DFT results

According to full matrix elements in PBEsol, on HSE06's bands, CuAl5Te8 (space group P-42m) has a hole mobility μh (full matrix elements) of 53 cm2/V·s. According to full matrix elements in PBEsol, on HSE06's bands, GaPSi₂ (space group R3m) has a hole mobility μh (full matrix elements) of 480 cm2/V·s. According to full matrix elements in PBEsol, on HSE06's bands, ilmenite NaO₃Sb has a hole mobility μh (full matrix elements) of 0.0 cm2/V·s. According to full matrix elements in PBEsol, on HSE06's bands, Al₂Mg₂S₂Se₃ (space group P3̄m1) has a hole mobility μh (full matrix elements) of 25 cm2/V·s.